Relaxed structures from a DFT study of a neutral As atom on Ge's site in clean Ge(001)-2×1, strained by −3.0% in its plane

They can include metastable forms and reference structures, such as a clean host or a free molecule. Learned potentials proposed many of the starting structures, and made any amorphous part.

A slab (AsGe111H16), relaxed in r2SCAN+rVV10 with the first 32 atoms held:
128
Lattice="10.975 0 0 0 10.975 0 0 0 32.5" pbc="T T F"
H 3.304 0.56 6
H 8.791 0.56 6
H 4.928 2.184 6
H 10.415 2.184 6
H 0.56 3.304 6
H 6.047 3.304 6
H 2.184 4.928 6
H 7.671 4.928 6
H 3.304 6.047 6
H 8.791 6.047 6
H 4.928 7.671 6
H 10.415 7.671 6
H 0.56 8.791 6
H 6.047 8.791 6
H 2.184 10.415 6
H 7.671 10.415 6
Ge 4.116 1.372 7.026
Ge 9.603 1.372 7.026
Ge 1.372 4.116 7.026
Ge 6.859 4.116 7.026
Ge 4.116 6.859 7.026
Ge 9.603 6.859 7.026
Ge 1.372 9.603 7.026
Ge 6.859 9.603 7.026
Ge 0 0 8.47
Ge 5.487 0 8.47
Ge 2.744 2.744 8.47
Ge 8.231 2.744 8.47
Ge 0 5.487 8.47
Ge 5.487 5.487 8.47
Ge 2.744 8.231 8.47
Ge 8.231 8.231 8.47
Ge 1.372 1.372 9.903
Ge 6.859 1.371 9.91
Ge 4.116 4.116 9.91
Ge 9.603 4.116 9.903
Ge 1.372 6.859 9.91
Ge 6.859 6.86 9.904
Ge 4.116 9.603 9.903
Ge 9.604 9.603 9.91
Ge 2.743 0 11.344
Ge 0 2.744 11.345
Ge 8.231 5.487 11.344
Ge 5.487 8.232 11.345
Ge 8.231 -0.001 11.357
Ge 5.487 2.743 11.357
Ge 2.744 5.487 11.358
Ge 0 8.23 11.357
Ge 4.11 1.367 12.793
Ge 9.608 1.377 12.792
Ge 1.367 4.109 12.794
Ge 6.864 4.12 12.792
Ge 4.121 6.865 12.793
Ge 9.598 6.853 12.792
Ge 1.377 9.608 12.792
Ge 6.854 9.598 12.793
Ge 0.006 0.005 14.239
Ge 2.734 2.733 14.244
Ge 8.241 2.753 14.241
Ge 5.494 5.494 14.24
Ge 10.968 5.481 14.24
Ge 2.754 8.242 14.241
Ge 8.221 8.219 14.241
Ge 5.48 10.969 14.24
Ge 1.369 1.366 15.706
Ge 6.859 1.375 15.659
Ge 4.114 4.116 15.66
Ge 9.605 4.117 15.704
Ge 1.374 6.862 15.658
Ge 6.856 6.855 15.708
Ge 4.118 9.606 15.706
Ge 9.602 9.599 15.656
Ge 5.487 2.747 17.104
Ge 2.744 5.491 17.104
Ge 0 8.23 17.101
Ge 8.227 10.97 17.096
Ge 0 2.743 17.165
Ge 8.231 5.484 17.169
Ge 5.484 8.229 17.169
Ge 2.744 10.973 17.17
Ge 9.576 1.344 18.565
Ge 4.136 1.4 18.576
Ge 1.394 4.14 18.572
Ge 6.833 4.094 18.581
Ge 4.088 6.84 18.584
Ge 9.625 6.881 18.574
Ge 1.353 9.571 18.578
Ge 6.879 9.625 18.574
Ge 5.494 0.014 20.026
Ge 8.179 2.682 20.027
Ge 2.795 2.804 20.034
Ge 0.025 5.508 20.03
Ge 5.468 5.474 20.039
Ge 8.278 8.275 20.031
Ge 10.952 10.952 20.017
Ge 2.691 8.18 20.053
Ge 1.382 1.389 21.357
Ge 9.578 4.099 21.364
Ge 6.853 6.903 21.388
Ge 4.115 9.574 21.393
Ge 6.846 1.332 21.557
Ge 4.112 4.161 21.576
Ge 1.354 6.825 21.582
Ge 9.623 9.617 21.552
Ge 2.743 0.014 22.792
Ge 10.97 2.739 22.798
Ge 8.236 5.502 22.794
Ge 5.451 8.205 22.868
Ge 5.476 2.73 23.033
Ge 2.766 5.526 23.12
Ge 10.947 8.21 23.057
Ge 8.203 10.922 23.058
Ge 3.983 1.385 24.432
Ge 9.516 1.516 24.377
Ge 1.423 3.949 24.419
As 6.868 4.251 24.361
Ge 1.517 9.554 24.395
Ge 4.228 6.9 24.503
Ge 9.396 6.917 24.459
Ge 6.954 9.364 24.468
Ge 0.667 0.703 25.23
Ge 10.247 4.77 25.177
Ge 4.811 10.206 25.21
Ge 8.484 3.149 25.98
Ge 3.127 8.571 26.048
Ge 2.367 2.349 26.102
Ge 5.864 5.808 26.058
Ge 7.76 7.714 26.156

A slab (AsGe111H16), relaxed in r2SCAN+rVV10 with the first 32 atoms held:
128
Lattice="10.975 0 0 0 10.975 0 0 0 32.5" pbc="T T F"
H 3.304 0.56 6
H 8.791 0.56 6
H 4.928 2.184 6
H 10.415 2.184 6
H 0.56 3.304 6
H 6.047 3.304 6
H 2.184 4.928 6
H 7.671 4.928 6
H 3.304 6.047 6
H 8.791 6.047 6
H 4.928 7.671 6
H 10.415 7.671 6
H 0.56 8.791 6
H 6.047 8.791 6
H 2.184 10.415 6
H 7.671 10.415 6
Ge 4.116 1.372 7.026
Ge 9.603 1.372 7.026
Ge 1.372 4.116 7.026
Ge 6.859 4.116 7.026
Ge 4.116 6.859 7.026
Ge 9.603 6.859 7.026
Ge 1.372 9.603 7.026
Ge 6.859 9.603 7.026
Ge 0 0 8.47
Ge 5.487 0 8.47
Ge 2.744 2.744 8.47
Ge 8.231 2.744 8.47
Ge 0 5.487 8.47
Ge 5.487 5.487 8.47
Ge 2.744 8.231 8.47
Ge 8.231 8.231 8.47
Ge 1.372 1.371 9.904
Ge 6.859 1.372 9.91
Ge 4.115 4.117 9.91
Ge 9.603 4.115 9.903
Ge 1.372 6.86 9.91
Ge 6.859 6.859 9.903
Ge 4.116 9.603 9.903
Ge 9.603 9.603 9.91
Ge 2.745 0 11.344
Ge 0 2.742 11.344
Ge 8.232 5.487 11.343
Ge 5.487 8.23 11.344
Ge 8.231 0 11.357
Ge 5.488 2.745 11.356
Ge 2.743 5.488 11.358
Ge 0.001 8.232 11.357
Ge 4.111 1.368 12.791
Ge 9.609 1.376 12.794
Ge 1.366 4.11 12.791
Ge 6.865 4.121 12.792
Ge 4.12 6.865 12.795
Ge 9.598 6.853 12.79
Ge 1.379 9.609 12.792
Ge 6.855 9.597 12.791
Ge 0.009 0.006 14.241
Ge 2.733 2.734 14.238
Ge 8.241 2.755 14.241
Ge 5.495 5.494 14.24
Ge 10.967 5.481 14.238
Ge 2.754 8.243 14.243
Ge 8.222 8.22 14.238
Ge 5.482 10.97 14.236
Ge 1.371 1.372 15.706
Ge 6.864 1.37 15.657
Ge 4.114 4.112 15.656
Ge 9.604 4.12 15.706
Ge 1.372 6.86 15.658
Ge 6.857 6.859 15.705
Ge 4.119 9.612 15.705
Ge 9.606 9.594 15.656
Ge 5.486 2.739 17.096
Ge 2.746 5.489 17.096
Ge 0 8.225 17.106
Ge 8.242 10.972 17.092
Ge 2.743 0.003 17.168
Ge 0.002 2.748 17.165
Ge 8.231 5.492 17.167
Ge 5.49 8.239 17.163
Ge 9.59 1.34 18.57
Ge 4.138 1.399 18.58
Ge 1.397 4.146 18.572
Ge 6.833 4.09 18.566
Ge 4.087 6.849 18.567
Ge 9.625 6.88 18.586
Ge 1.351 9.578 18.576
Ge 6.895 9.629 18.571
Ge 5.517 0.02 20.022
Ge 8.186 2.69 20.008
Ge 2.783 2.795 20.036
Ge 0.028 5.507 20.041
Ge 5.46 5.475 20.005
Ge 2.69 8.181 20.035
Ge 8.284 8.289 20.044
Ge 10.966 10.951 20.032
Ge 1.382 1.394 21.39
Ge 9.619 4.046 21.361
Ge 6.886 6.847 21.365
Ge 4.119 9.579 21.369
Ge 4.103 4.18 21.548
Ge 6.865 1.349 21.553
Ge 1.347 6.859 21.582
Ge 9.634 9.626 21.579
Ge 2.788 0.017 22.795
Ge 8.349 5.533 22.76
Ge 5.507 8.214 22.805
Ge 0.033 2.75 22.861
Ge 5.475 2.767 22.993
Ge 8.266 0.035 23.075
Ge 2.688 5.464 23.094
Ge 10.957 8.229 23.102
As 7.026 4.171 24.319
Ge 3.961 1.489 24.423
Ge 4.005 7.042 24.417
Ge 6.925 9.455 24.393
Ge 1.501 9.647 24.407
Ge 9.49 1.621 24.483
Ge 1.202 4.116 24.474
Ge 9.619 6.699 24.468
Ge 0.668 0.812 25.228
Ge 6.185 6.301 25.174
Ge 4.794 10.312 25.227
Ge 7.949 7.823 26.026
Ge 2.327 2.474 26.062
Ge 8.595 3.286 26.112
Ge 10.564 5.095 26.131
Ge 3.093 8.671 26.093
